Formula & Space group & Case & Theory & Remark & Result \\
\hline
Mo3TaN4 & P-3m1 & - & DFT-PBEsol & - & minimum optical phonon frequency ω_min at the Γ point (imaginary modes negative) 106.3 1/cm; phonon-induced electrical resistivity parallel to the basal plane at room temperature 11.68 μΩ-cm; phonon contribution to the c-axis resistivity at room temperature 50.03 μΩ-cm; electron-phonon coupling strength λ 0.649; average distance an electron travels between collisions at room temperature 5.776 nm \\
ZnCa3 & Pm-3m & - & HISS & doubtful & Fermi velocity averaged over the Fermi surface 4.242 10⁵ m/s \\
Mg2Mn2Ti & I4/mmm & - & WC & doubtful & average volume per atom 15.8 A^3/atom \\
GaInTe3 & Cmc2_1 & +3% uniaxial strain along [100] & r2SCAN+D3(BJ) & - & maximum first-shell bond length around tellurium 3.059 angstrom; average lateral strain -1.053 % \\